DFT results

compound, space group, case, method, mean isomer shift against Ir metal [mm/s]
Ti2MnFeIr2Al2, P-4m2, 193Ir Mössbauer resonance, r²SCAN, 1.08